First-principles data

Q: What does GGA-PBEsol give for orthorhombic In$_{3}$AsSb$_{2}$ (Imm2) (remark: without LO-TO splitting)?
A: The highest phonon wavenumber at q = 0 (without LO–TO splitting) is 208 1/cm.

Task: estimate the PET-OMat-S (machine-learned potential) result for monoclinic Li$_{2}$CrOF$_{5}$ (Cm) (remark: without LO-TO splitting).
Answer: highest phonon wavenumber at q = 0 (without LO–TO splitting) 963 1/cm

Task: estimate the HSE result for SnTiGe2Te2 (#99) (remark: without LO-TO splitting).
Answer: highest phonon wavenumber at q = 0 (without LO–TO splitting) 226 1/cm

Q: What does PET-OMat-S (machine-learned potential) give for trigonal MgYAu$_{2}$Zn$_{2}$ (P-3m1) (remark: without LO-TO splitting)?
A: The highest phonon wavenumber at q = 0 (without LO–TO splitting) is 232 1/cm.

Q: What does r²SCAN give for tetragonal CaAgZnSi$_{2}$ (I-4m2) (+3% (001) biaxial strain) (remark: without LO-TO splitting)?
A: The highest phonon wavenumber at q = 0 (without LO–TO splitting) is 456 1/cm.

Q: What does PET-OMAD-S (machine-learned potential) give for monoclinic GaAl$_{3}$As$_{2}$PSb (Pm) (+0.5% (001) biaxial strain) (remark: without LO-TO splitting)?
A: The highest phonon wavenumber at q = 0 (without LO–TO splitting) is 396 1/cm.

Task: estimate the HSE06+D3 result for SiH3I (Pmn21) (at 4.5 GPa) (remark: without LO-TO splitting).
Answer: highest phonon wavenumber at q = 0 (without LO–TO splitting) 2304 1/cm

Q: What does Stillinger-Weber (force field) give for monoclinic Cd$_{2}$Hg$_{3}$STe$_{4}$ (Cm) (uniaxially strained by -1.6% along [010]) (remark: without LO-TO splitting)?
A: The highest phonon wavenumber at q = 0 (without LO–TO splitting) is 331 1/cm.

Q: What does HSE12 give for Pt3Rh (Pm-3m) (remark: without LO-TO splitting)?
A: The highest phonon wavenumber at q = 0 (without LO–TO splitting) is 211 1/cm.

Task: estimate the Stillinger-Weber (force field) result for CdHgZn4Se6 (P3m1) (remark: without LO-TO splitting).
Answer: highest phonon wavenumber at q = 0 (without LO–TO splitting) 328 1/cm

Task: estimate the r²SCAN result for monoclinic Ag$_{2}$CdGeSe$_{3}$Te (Cm) (remark: without LO-TO splitting).
Answer: highest phonon wavenumber at q = 0 (without LO–TO splitting) 260 1/cm

Q: What does SOGGA give for tetragonal Li$_{2}$MgHgSb$_{2}$ (P-4m2) (remark: without LO-TO splitting)?
A: The highest phonon wavenumber at q = 0 (without LO–TO splitting) is 318 1/cm.

Task: estimate the GGA-PBEsol result for tetragonal Y$_{2}$ZrO$_{3}$ (I4/mmm) (remark: without LO-TO splitting).
Answer: highest phonon wavenumber at q = 0 (without LO–TO splitting) 471 1/cm

Q: What does GGA-PBEsol give for triclinic CaZrPbO$_{5}$ (P-1) (remark: without LO-TO splitting)?
A: The highest phonon wavenumber at q = 0 (without LO–TO splitting) is 686 1/cm.

Task: estimate the GGA-PBEsol result for L21 GdPd$_{2}$In (+2% (001) biaxial strain, out-of-plane dimension fixed) (remark: without LO-TO splitting).
Answer: highest phonon wavenumber at q = 0 (without LO–TO splitting) 133 1/cm

Task: estimate the r2SCAN+D3(BJ) result for AuNO2F6 (P2/m) (remark: without LO-TO splitting).
Answer: highest phonon wavenumber at q = 0 (without LO–TO splitting) 2444 1/cm